| formula | space group | theory | result |
|---|---|---|---|
| La2Zn3AlGe4 | C222 | r2SCAN meta-GGA | lattice constant a 6.403 Å; lattice constant b 6.450 Å; lattice constant c 9.800 Å |
| ZrIrFe | Imma | r2SCAN meta-GGA | lattice constant a 4.914 Å; lattice constant b 5.421 Å; lattice constant c 7.166 Å; density 11.80 g/cm³; mean distance to the nearest neighbour 2.649 Å; mean distance from Fe to its 6 nearest neighbours 2.526 Å |